potassium antimonide (K3Sb) (space group P63/mmc, hexagonal); HSE06+D3; enthalpy of formation: -0.5 eV/atom [observed: formation enthalpy -45 kcal/mol, or -0.488 eV/atom (Na3Bi type, 298 K)]
Magnéli phase V5O9; r²SCAN; largest atom-resolved magnetic moment: 1.29 μB; magnetic polarization J: 0.58 T; lowest energy among non-FM spin configurations, referenced to FM: 17 meV per magnetic atom
Ti2HfN4 (space group Pnma, orthorhombic); HSE; computed minimum direct band gap: 0.72 eV
hexagonal lanthanum oxide; HSE; κL along the highest-κL direction (BTE, HSE06, 300 K): 3.44 W/m·K
Cu3PSe2S2 (space group Pmn21, orthorhombic); r²SCAN; shear modulus G: 34 GPa; modulus of elasticity: 90 GPa
defect-spinel aluminum sulfide; HSE; enthalpy of formation: -1.2 eV/atom [observed: Al2S3 (P61): formation enthalpy -724 kJ/mol, or -1.501 eV/atom (single crystal, 298 K)]
antiperovskite Sr3GeO (space group Pnma, orthorhombic); r²SCAN; r2SCAN high-frequency relative permittivity: 11.23
Al3AgP2Te2 (space group P-4m2, tetragonal); r²SCAN; net spin moment: 0.0 Bohr magnetons per atom